DFT results

## BaMgAsF (space group P4/nmm)
DFT-r2SCAN results
bulk over shear modulus: 1.64
longitudinal sound speed: 4.39 km/s
transverse sound speed: 2.55 km/s
mean sound speed: 2.82 km/s
Debye temperature: 295 K
minimum lattice thermal conductivity: 0.65 W/(m K)

## La4NiFe3O12 (space group P-1)
r²SCAN+U results
remark: metallic, and in good metals electrons carry most of the heat
bulk over shear modulus: 2.23
longitudinal sound speed: 6.31 km/s
transverse sound speed: 3.34 km/s
mean sound speed: 3.74 km/s
Debye temperature: 486 K
minimum lattice thermal conductivity: 1.4 W/(m K)